Simulation summary

With r2SCAN, we obtain for an added V atom in Ni3Si (space group #221) (kick-out configuration on an Ni site) a q_Bader(V) of 1.16 e, a local magnetic moment on V of 1.04 Bohr magnetons, a defect relaxation volume of 22.7 Å^3, a closest V-Ni contact of 2.46 Å and a closest V-Si contact of 2.60 Å.